Crystal & Symmetry & Case & Method & Principal ¹³C hyperfine coupling constant of smallest magnitude [MHz] & Intermediate-magnitude principal value of the ¹³C hyperfine tensor [MHz] & Principal ¹³C hyperfine coupling constant of largest magnitude [MHz] & Core-polarization correction to the ¹³C Fermi-contact hyperfine coupling [MHz] \\
\hline
4H-silicon carbide & - & defect pair of chlorine on the carbon site and magnesium on the silicon site, 4H polytype, charge 0, spin 1/2, on the hexagonal site of C and the quasi-cubic site of Si, about C1 symmetry, nucleus: C with 4 Si at 1.83 to 1.90 Å, 1.83 Å from the atom with the most spin, the higher in isotropic coupling's size of 2 such & HSE06 & 25.7 & 25.9 & 32.4 & -0.41 \\
C & Fd-3m & Au on C's site, charge -1, spin 1, about C3v symmetry, nucleus: C with 4 C at 1.52 to 1.55 Å, 3.94 Å from the atom with the most spin, mean of 6 alike & HSE06 & 16.4 & 16.4 & 21.8 & -1.48 \\